First-principles data

formula & symmetry & case & functional & remark & result \\
\hline
SmFe4Co & P-6m2 & (11-20) surface & r²SCAN & - & work function 3.82 eV \\
tetragonal Ca$_2$PbSnTe$_4$ & P4/mmm, tetragonal & - & r2SCAN+rVV10 & - & volumetric mass density 5.83 g cm⁻³; signed distance to the hull of all other phases (positive above) 9 meV per atom; crystal binding energy relative to isolated atoms 3.77 eV atom⁻¹ \\
cubic yttrium oxide & - & - & r2SCAN+rVV10 & - & net spin moment 0.00 μ_B/atom \\
monoclinic HgCd$_2$S$_3$ & Cc, monoclinic & Cu-for-Cd substitution & the study of a defect (r2SCAN+rVV10, along one configuration coordinate) & - & full width at half-maximum (FWHM) of the defect-related PL band at room temperature 0.24 eV; HR factor of the defect 8.7 \\
rhombohedral HgCd$_2$O$_3$ & R$\bar{3}$m, rhombohedral & F in an interstitial position & r²SCAN & may include the filling of a band & binding energy of a single interstitial F atom 1.08 eV \\
orthorhombic Pt$_2$Ge$_3$ (410) surface & Pnma, orthorhombic & - & the study of adsorption in BEEF-vdW (on RPBE's structures) & - & σ(E$_{ads}$) of CO from the BEEF-vdW ensemble 0.16 eV \\
orthorhombic HoGaO$_3$ & Pnma, orthorhombic & - & r²SCAN & - & r2SCAN electronic dielectric constant 4.18 \\
rhombohedral Zr$_3$Pd$_4$ & R$\bar{3}$, rhombohedral & - & r2SCAN+rVV10 & - & ΔE$_f$ -0.71 eV atom⁻¹ \\